Calculated properties

| Crystal | Space group | Case | Theory | Remark | Result |
|---|---|---|---|---|---|
| Mg6IrZn | I4/mmm | Pt substituting for Ir, 11.1% Pt | PBEsol | - | density of states within about 0.4 eV of the Fermi level 0.321 states/eV per atom |
| Nb5Te4 | No. 87 | Ir_{Nb} defect (7-fold site), on 1 of 15 sublattice sites | rev-vdW-DF2 | - | density of states within about 0.4 eV of the Fermi level 0.658 states/eV per atom |
| SrPd2Bi2 | No. 2 | - | HSE06 | - | density of states within about 0.4 eV of the Fermi level 0.381 states/eV per atom |
| Ta2Fe3Ga | No. 194 | - | r²SCAN | - | density of states within about 0.4 eV of the Fermi level 0.669 states/eV per atom; spin polarisation near the Fermi level 47.00 %; largest spin moment on one atom 2.083 μB |
| TaMo3Se8 | No. 187 | - | r²SCAN+D3(BJ) | - | density of states within about 0.4 eV of the Fermi level 0.195 states/eV per atom |
| L21 FeCo2Ge | - | In_{Fe} defect, on 1 of 8 sublattice sites | r²SCAN | - | density of states within about 0.4 eV of the Fermi level 0.198 states/eV per atom; spin polarisation near the Fermi level 59.13 %; net spin moment of the cell 43 μB; largest spin moment on one atom 3.121 μB |
| Co2HfCSi | No. 63 | O_{i}^{×} defect, 30-atom supercell | r²SCAN | - | density of states within about 0.4 eV of the Fermi level 0.657 states/eV per atom |
| V2Al3 | P4/m | Cd substituting for Al (next to 6 Al and 6 V), 1 in 18 | mBEEF | - | density of states within about 0.4 eV of the Fermi level 0.635 states/eV per atom |
| orthorhombic SrCuO2 | - | Ca_{Sr} defect, on 1 of 8 sublattice sites | PBEsol | - | density of states within about 0.4 eV of the Fermi level 0.176 states/eV per atom |
| Ba7Al13 | P-3m1 | Ga substituting for Al (6-fold site), 1 in 26 | optPBE-vdW | - | density of states within about 0.4 eV of the Fermi level 0.473 states/eV per atom |
| Sr4Au5Ge3 | No. 8 | Zn_{Au} defect (site 4 of 5), on 1 of 15 sublattice sites | HSE06 | - | density of states within about 0.4 eV of the Fermi level 0.251 states/eV per atom |
| Al4Hf2ZrC6 | No. 166 | Sn_{Al} defect (site 1 of 2), on 1 of 16 sublattice sites | HSE06 | - | density of states within about 0.4 eV of the Fermi level 0.073 states/eV per atom |
| Au2AgAlTe4 | No. 121 | V_{Ag}^{×} defect, 32-atom supercell | r²SCAN | - | density of states within about 0.4 eV of the Fermi level 0.577 states/eV per atom |
| Ti7Al | No. 225 | Al_{Ti}^{×} defect (next to 2 Al and 10 Ti), 32-atom supercell | HSE06 | - | density of states within about 0.4 eV of the Fermi level 0.962 states/eV per atom |
| Ag3Cu7 | No. 166 | Mg_{Ag} defect (next to 9 Ag and 3 Cu), 11.1% Mg substitution | r²SCAN | - | density of states within about 0.4 eV of the Fermi level 0.283 states/eV per atom |
| ZrPt8 | No. 139 | - | PBEsol | - | density of states within about 0.4 eV of the Fermi level 0.827 states/eV per atom |
| Ba2Nb5O9 | No. 123 | W_{Nb} defect (5-fold site), on 1 of 10 sublattice sites | r²SCAN+SOC | doubtful | density of states within about 0.4 eV of the Fermi level 0.203 states/eV per atom |
| YB2C | No. 55 | P_{B} defect (next to 1 B and 2 C), on 1 of 16 sublattice sites | r²SCAN | - | density of states within about 0.4 eV of the Fermi level 0.211 states/eV per atom |
| LaScNi10 | No. 47 | - | r²SCAN+rVV10 | - | density of states within about 0.4 eV of the Fermi level 0.895 states/eV per atom; spin polarisation near the Fermi level -50.67 %; largest spin moment on one atom 0.530 μB |
| Hf2Cr3Si | No. 194 | La_{Hf} defect, on 1 of 12 sublattice sites | HSE06 | - | density of states within about 0.4 eV of the Fermi level 0.616 states/eV per atom |
| Ba3Hf2InO9 | No. 164 | - | rev-vdW-DF2 | - | density of states within about 0.4 eV of the Fermi level 0.688 states/eV per atom |
| ZrPtAl | No. 190 | Xe_{i}^{×} defect, 36-atom supercell | r²SCAN | doubtful: the average over energy may be far from the value at the Fermi level itself, and can even change the other way | density of states within about 0.4 eV of the Fermi level 0.394 states/eV per atom |
| La14InSn | P4/mmm | neutral La vacancy (site 2 of 5), 32-atom cell | TM | - | density of states within about 0.4 eV of the Fermi level 1.447 states/eV per atom |
| Ba2SnBiO6 | Fm-3m | Fe substituting for Bi, 1 in 4 | MS-PBEl | - | density of states within about 0.4 eV of the Fermi level 0.079 states/eV per atom; spin polarisation near the Fermi level -9.38 %; net spin moment of the cell 4.798 μB; largest spin moment on one atom 4.051 μB |